DFT results

When the (112̄0) surface plane of Cd₄ZnS₄Se (R3m) (film 4.1 angstroms in thickness) is calculated with r²SCAN+D4, the surface energy is 0.47 J/m2.
We ran PBEsol on the (111) surface of VCr (Fd-3m) (13.3 Å film) and found that its surface energy is 3.53 J/m2.
When the (100) surface plane of MoGeSi (P4/nmm) (film 8.5 angstroms in thickness) is calculated with PET-OMat-S (machine-learned potential), the surface energy is 1.84 J/m2.
We ran LDA on the (101) surface plane of In₄Sn (P4/nbm) (film 9.2 angstroms in thickness) (remark: doubtful: it includes the strain energy of another functional's geometry) and found that its surface energy is 0.49 J/m2.
When the (100) surface of Na2CdSiSe4 (I-42m) (11.2 Å film) is calculated with HISS (remark: doubtful: it includes the strain energy of another functional's geometry), the surface energy is 0.20 J/m2.
We ran PBEsol on the (112̄0) surface plane of Fe₅Ge (P3̄m1) (film 8.0 angstroms in thickness) and found that its surface energy is 2.45 J/m2.
When the (11-20) surface of Ga2Al2P3As (P3m1) (9.7 Å film) is calculated with LDA (remark: doubtful: it includes the strain energy of another functional's geometry), the surface energy is 0.87 J/m2.
When the (100) surface plane of AgCuZn₂ (I4̄m2) (film 7.4 angstroms in thickness) is calculated with r²SCAN+SOC, the surface energy is 1.26 J/m2.
We ran PBEsol on the (010) surface of AuAg3 (C2/m) (5.7 Å film) and found that its surface energy is 1.20 J/m2.
We ran HSE06 on the (100) surface plane of RuPtNi₂ (I4̄m2) (film 7.3 angstroms in thickness) (remark: doubtful: it includes the strain energy of another functional's geometry) and found that its surface energy is 2.60 J/m2.
When the (100) surface of CaZn3Al (I4mm) (6.2 Å film) is calculated with r2SCAN, the surface energy is 1.03 J/m2.
When the (100) surface of Tl2MnSnTe4 (I-42m) (12.6 Å film) is calculated with PBEsol (remark: not the ground state), the surface energy is 0.20 J/m2.
We ran MACE-MPA-0 (machine-learned potential) on the (100) surface of Hf2N2O (C2/m) (17.7 Å film) and found that its surface energy is 1.55 J/m2.
When the (100) surface plane of Be₃ZnO₄ (I4̄2m) (film 4.0 angstroms in thickness) is calculated with HSE06, the surface energy is 2.92 J/m2.
We ran optPBE-vdW on the (101̄0) surface plane of Cs₃K₂AgSb₂ (R3̄m) (film 8.9 angstroms in thickness) (remark: doubtful: it includes the strain energy of another functional's geometry) and found that its surface energy is 0.41 J/m2.
We ran r²SCAN+SOC on the (101) surface plane of La₄Sc (I4/mmm) (film 10.7 angstroms in thickness) (remark: doubtful: it includes the strain energy of another functional's geometry) and found that its surface energy is 0.94 J/m2.
We ran LDA on the (101̄0) surface plane of Y₆MoSb₂ (P6̄2m) (film 21.0 angstroms in thickness) (remark: doubtful: it includes the strain energy of another functional's geometry) and found that its surface energy is 0.99 J/m2.
When the (001) surface of Sr2NF (Fd-3m) (7.9 Å film) is calculated with r2SCAN, the surface energy is 0.55 J/m2.
When the (112̄0) surface plane of CrSi2-type tantalum digermanide (film 6.6 angstroms in thickness) is calculated with r2SCAN, the surface energy is 1.57 J/m2.
When the (010) surface of LaSbP2 (Cm) (7.9 Å film) is calculated with SevenNet-0 (machine-learned potential) (remark: doubtful: the cells may differ in a second way, such as a distortion that only some of them made, so their differences needn't come from the stated change), the surface energy is 0.67 J/m2.
We ran BEEF-vdW on the (010) surface of SrZnGa2 (Cmcm) (10.6 Å film) (remark: doubtful: it includes the strain energy of another functional's geometry) and found that its surface energy is 0.58 J/m2.
We ran HSEsol on the (110) surface plane of ScZrRh₂ (Fm3̄m) (film 11.4 angstroms in thickness) (remark: doubtful: it includes the strain energy of another functional's geometry) and found that its surface energy is 1.61 J/m2.
When the (112̄0) surface plane of VB₃ (R3̄m) (film 4.4 angstroms in thickness) is calculated with LDA (remark: doubtful: it includes the strain energy of another functional's geometry), the surface energy is 3.85 J/m2.
When the (112̄0) surface plane of HfPt₂O₆ (P3̄1m) (film 10.4 angstroms in thickness) is calculated with PBEsol, the surface energy is 1.90 J/m2.